{"formula": "orthorhombic ScV₂B₂O", "sg": "No. 65", "xc": "GGA-PBE", "crystal density [g/cm³]": 5.13, "atomisation energy per atom [eV atom⁻¹]": 6.48, "density of states at the Fermi level [per eV per atom]": 0.60}
{"formula": "LaFeNi4", "sg": "P63/mmc", "xc": "r²SCAN", "crystal density [g/cm³]": 8.26, "energy above the convex hull of competing phases [meV per atom]": 51, "atomisation energy per atom [eV atom⁻¹]": 4.70, "density of states at the Fermi level [per eV per atom]": 0.69}
{"formula": "SrRh2As2", "sg": "P3221", "xc": "r²SCAN", "crystal density [g/cm³]": 7.17, "energy above the convex hull of competing phases [meV per atom]": 8, "atomisation energy per atom [eV atom⁻¹]": 4.57, "density of states at the Fermi level [per eV per atom]": 0.035}
{"formula": "hexagonal NdSeCl", "sg": "No. 189", "xc": "GGA-PBE", "crystal density [g/cm³]": 5.88, "energy above the convex hull of competing phases [meV per atom]": 34}